- m-HfO₂ (P21/c) with Zr on 75% of cation sites, dopants filling adjacent cation planes in turn normal to the polar-phase b axis, Zr₂₄Hf₈O₆₄ supercell, zero stress: r²SCAN+rVV10 density 6.916 g/cm³, effective polar phonon frequency 349 cm⁻¹